crystal, space group, case, method, remark, enthalpy of formation [eV atom⁻¹]
NiCu5, C2/m, -, r²SCAN, -, 0.01
Zr2Ir2NiCuAl2, No. 115, -, HSE, -, -0.80
TaVSi, P-62m, -, HSE, -, -0.76
Pd3AuP8, No. 148, -, PET-OMAD-S (machine-learned potential), -, -0.38
Al8P5As3, Pm, -, PBEsol+D3(BJ), doubtful: it includes the strain energy of another functional's geometry, -0.45
In2S, No. 157, -, DFT-LDA, doubtful: it includes the strain energy of another functional's geometry, -0.36
CsSe3, No. 2, -, PET-OMat-S (machine-learned potential), -, -0.56
CsZnAgS2, No. 67, -, r2SCAN-L, -, -0.91
In2AlPSb2, No. 119, -, r2SCAN+D4, -, -0.25
IrPt2, No. 164, -, PET-OMAD-S (machine-learned potential), -, 0.04
CaOCl, No. 12, "freestanding sheet, 1-layer-thick film", vdW-DF-C09, -, -2.50
Ba4Ga6Al8SiGe, No. 121, -, r²SCAN, -, -0.40